DFT results

formula  symmetry  case  method  remark  result
monoclinic As5Ga2In6Sb3  Cm  P-for-Sb substitution (site 2 of 3), substituted fraction x = 1/6  GGA-PBEsol  -  substitution energy E_sub -0.08 eV
trigonal BiCs2F6(10-10) slab  P-3m1  11.2-Å-thick slab  PET-MAD-S 1.6 (machine-learned potential)  -  E_surf 0.20 J/m^2
monoclinic Br2Cl4Cs2Hf(010) slab  C2/m  14.7-Å-thick slab  PET-MAD-S 1.6 (machine-learned potential)  -  E_surf 0.19 J/m^2
Sc2Ag3  I4/mmm  Cu substituting for Ag (next to 9 Ag and 5 Sc), 1 in 15  r2SCAN+SOC  -  electronic density of states near the Fermi level (within about 0.4 eV) 0.622 states/eV per atom
Ta2WAl  P4/mmm  (110) surface, 4.7 Å film  r²SCAN  -  mean nearest-neighbour distance 2.674 Å; height difference between the highest and lowest nuclei in the film 3.245 Å; shortest nearest-neighbor distance 2.605 Å
rhombohedral Mo3N6NbTi2  R3  W-for-Ti substitution (site 1 of 2), substituted fraction x = 1/8  HSE  -  electronic density of states near the Fermi level (within about 0.4 eV) 0.286 states/eV per atom
CdSn2I6  C2/m  sheet, 2 layers  HSE06+D3  -  calculated VBM–CBM gap 2.55 eV
tetragonal In5La4Y(110) slab  P4/mmm  10.8-Å-thick slab  r²SCAN  -  work function 2.96 eV
monoclinic BaSSr2Te2  C2/c  -  HSE  -  bulk elastic modulus 36 GPa
monoclinic Co3Sn2  C2/m  Sb-for-Sn substitution (6-fold site), substituted fraction x = 1/12  r²SCAN  -  maximum local spin moment 1.632 μ_B
monoclinic BK2LiO3  C2  -  r2SCAN+D3(BJ)-ATM  -  calculated largest eigenvalue gap in the neighborhood of the Fermi level 4.480 eV; calculated energy gap between occupied and unoccupied states 4.480 eV
orthorhombic Ba3Cu2O5(010) slab  Immm  4.0-Å-thick slab  r²SCAN  -  electron affinity (EA) 2.96 eV
orthorhombic GeS2  Fdd2  Sn-for-S substitution (site 1 of 3), substituted fraction x = 1/24  SOGGA11  doubtful: it includes the strain energy of another functional's geometry  substitution energy E_sub 1.26 eV
tetragonal Al6CoIrNi4  I4mm  neutral antisite Co on the Ni sublattice (site 1 of 4), pure-element reservoirs, 24-atom supercell  TM  doubtful: it includes the strain energy of another functional's geometry  E_f 0.10 eV
Au2Al  Pnma  (001) surface, 8.9 Å film  r²SCAN  -  E_surf 1.07 J/m^2
NaRuO3  C2/m  -  N12  -  volume per atom 11.9 Å³ per atom